DFT results

We ran HSE06 hybrid DFT on the (110) surface of Ba2Se3 (barium selenide) [#109] (slab thickness = 6.4 Å) and found that its surface energy γ is 0.41 J/m2.
We ran GGA-PBEsol on Mo3GeSi5(110) [#44] (slab thickness = 12.2 Å) and found that its surface energy γ is 2.67 J/m2.
We ran GGA-PBEsol on RuRhCoAl3 [P3m1] and found that its c33 is 388.5 GPa, its c44 is 119.7 GPa, its ν_VRH is 0.251, its longitudinal sound speed in the polycrystalline material is 7.031 km s⁻¹, its v_t (polycrystal) is 4.054 km s⁻¹ and its Debye temperature Θ_D from the average sound velocity is 576.7 K.
When AcLaTl2Te3Se [#6] is calculated with r2SCAN meta-GGA, the compression modulus is 28 GPa.